PET-OMAD-S (machine-learned potential) predicts that Te (P3121) (remark: doubtful: it includes the strain energy of another functional's geometry) has a relative energy E_rel (reference: C2/m structure) of 3.26 meV per atom.
DFT-PBEsol predicts that Zr3Ge3N8 (P-6) has a hole conductivity effective mass (directional harmonic mean) of 1.266 m_e.
DFT-PBEsol predicts that L10 NiFe (P4/mmm) (at 1.5 GPa) has an a of 2.459 Å, a c of 3.528 Å, a calculated density of 8.913 g/cm3, a mean nearest-neighbour (NN) spacing of 2.459 Å, a shortest Ni–neighbor distance in the first coordination shell of 2.459 Å and a longest Ni–neighbour distance in the first coordination sphere of 2.477 Å. When NiFe (tetrataenite, P4/mmm) at ambient pressure is measured, a = 2.533, c = 3.582 Å (X-ray diffraction) and the density is 8.275 g/cm³ (calculated from cell).
DFT-PBE gives Li2MnF6 (lithium hexafluoromanganate(IV)) (P-31c) (+1.5% uniaxial strain along [0001]) a net magnetization of 0.33 μB per atom.
PET-OMAD-S (machine-learned potential) gives N6 Ti5 Zr1 (C2/m) (+1.2% uniaxial strain along [010]) an elastic strain energy of 1.455 meV per atom and a σ (uniaxial, tension positive) of 3.970 GPa.
DFT (LDA) predicts that Al1 Ga1 Sb2 (R3m) (-2.25% uniaxial strain along [0001], other dimensions held) has a lowest optical phonon frequency at Γ (imaginary shown as negative) of 43.07 1/cm.
DFT-PBE predicts that B2 rhodium aluminide has a DOS within ~0.2 eV of E_F of 0.286 states/eV per atom and an average Fermi velocity of 5.500 10⁵ m/s.
PBE+D3(BJ) gives LiVNCl (P-6m2) a DOS within ~0.2 eV of E_F of 0.460 states/eV per atom, a spin polarisation near the Fermi level of 14.39 % and a maximum local spin moment of 0.733 μ_B.
DFT-r2SCAN gives N4 Nb2 Ta1 Zr1 (P-6m2) (+1.5% uniaxial strain along [0001]) an a of 3.000 Å, a c of 11.35 Å, a calculated density of 9.651 g/cm3, a mean nearest-neighbour (NN) spacing of 2.217 Å, a shortest Ta–neighbor distance in the first coordination shell of 2.225 Å and a longest Ta–neighbour distance in the first coordination sphere of 2.225 Å.
DFT-r2SCAN gives HfZrO4 (I-4m2) (+4.5% shear strain between [110] and [001]) (remark: without LO-TO splitting) a highest optical phonon frequency at Γ of 636 1/cm.
DFT-PBE predicts that Hf1 S8 Ti2 Zr1 (Cmm2) (+2% biaxial strain in the (001) plane) (remark: doubtful) has an electron effective mass m* of 0.42 m_e.
DFT-r2SCAN gives Cd1 F4 In2 (I4/mmm) an average volume per atom of 18.6 Å^3/atom.